Calculations on SnSi9 (tin silicide) (No. 82) with TASK yield a computed minimum direct band gap of 1.744 eV.
Calculations on K2Na2PbO4 (potassium sodium lead oxide) (No. 12) with TASK yield a computed minimum direct band gap of 2.555 eV.